{"formula": "SnGeSc2Sb2S8", "sg": "C222", "xc": "PET-OMat-S (machine-learned potential)", "volume [Å³ per atom]": 23.1}
{"formula": "bcc cobalt", "xc": "SevenNet-0 (machine-learned potential)", "remark": "doubtful: the cell is unstable against strain in DFT", "bulk modulus [GPa]": 84, "experiment": "Co (P63/mmc): bulk modulus 191.4 GPa (isothermal)"}